DFT results

monoclinic BiO2 [C2/c, No. 15]; the study of doping limits (r2SCAN+rVV10, against HSE06's band edges); p-type doping limit above the VBM 0.79 eV
rhombohedral AlGeTe [R-3m, No. 166]; the study of doping limits (r2SCAN+rVV10, against HSE06's band edges); p-type doping limit above the VBM -0.66 eV